At the r2SCAN+DMFT at 600 K level, monoclinic AlVO4B (P21/c, #14) shows a magnetic-ion character at the poorer band edge in DMFT, set to 0 if gapless or if a wide band determines the gap of 42 %.